Formula & Symmetry & Case & Method & Remark & Result \\
\hline
Al4Nb5TiW2 & No. 107 & +2.4% [110]/[001] shear strain & r2SCAN & - & average DOS within approximately ±0.4 eV of the Fermi level 0.677 states/eV per atom; ΔE vs. the undeformed cell 2.047 meV atom⁻¹; shear stress 1.679 GPa \\
Ag2Au2Al & C2/m & - & PBEsol & - & average DOS within approximately ±0.4 eV of the Fermi level 0.265 states/eV per atom; ω_max(Γ) of the simulation cell 219.5 cm^-1 \\
HfZrNbN3 & P63mc & - & optB88-vdW & - & average DOS within approximately ±0.4 eV of the Fermi level 0.243 states/eV per atom \\
AgAl9MoW & No. 149 & - & HSE06 & - & average DOS within approximately ±0.4 eV of the Fermi level 0.364 states/eV per atom \\
CHf2N5Nb4 & No. 156 & - & r2SCAN & - & average DOS within approximately ±0.4 eV of the Fermi level 0.363 states/eV per atom \\
Ti3Ta3Al2C4 & P3m1 & - & AM05 & - & average DOS within approximately ±0.4 eV of the Fermi level 0.313 states/eV per atom \\
Cu2NiP4PtSr4 & No. 44 & +2% (001) biaxial strain, out-of-plane dimension fixed & r2SCAN+SOC & doubtful & average DOS within approximately ±0.4 eV of the Fermi level 0.315 states/eV per atom \\
Zr3Al3Si2C4 & P-3m1 & - & r2SCAN+SOC & - & average DOS within approximately ±0.4 eV of the Fermi level 0.235 states/eV per atom \\
CuGa2Ti2Zr & No. 139 & - & PBEsol & - & average DOS within approximately ±0.4 eV of the Fermi level 0.784 states/eV per atom; arithmetic mean of the Voigt and Reuss shear moduli 58.75 GPa; Hill-averaged Young's modulus 152.8 GPa; single-crystal elastic constant C11 186.7 GPa; single-crystal elastic constant C12 85.03 GPa; single-crystal elastic constant C13 106.2 GPa \\
Li3Ag2HgAt6 & P31m & on the lattice of Li3Ag2AuAt6 & HSE06 & - & average DOS within approximately ±0.4 eV of the Fermi level 0.225 states/eV per atom \\
MgMn2O7Zn4 & No. 160 & with the lattice vectors of MgCd2Zn4O7 & PBEsol & - & average DOS within approximately ±0.4 eV of the Fermi level 0.101 states/eV per atom; electron spin polarization in an energy window around E_F 78.37 %; largest single-site spin moment (m_max) 4.066 μ_B \\
PbSe6Sn2Ta3 & No. 189 & - & LDA & - & average DOS within approximately ±0.4 eV of the Fermi level 0.434 states/eV per atom \\